DFT results

| Crystal | Case | Theory | min. Rh-Rh bond distance [Å] | Rh-Rh bond length (max) [Å] | Rh–Cl bond length to the adsorbate [Å] | Rh–Ta bond length to the adsorbate [Å] |
|---|---|---|---|---|---|---|
| pristine Rh(111) | surface Rh atom (bonded to 9 Rh, and to Cl and Ta of the adsorbate; 0.2 Å above the adsorbate-free surface's top heavy atom; one of 2 alike) beside intact adsorbed TaCl5, adsorbed at an areal density of 1.01/nm² | r²SCAN+rVV10 | 2.66 | 2.82 | 2.39 | 2.79 |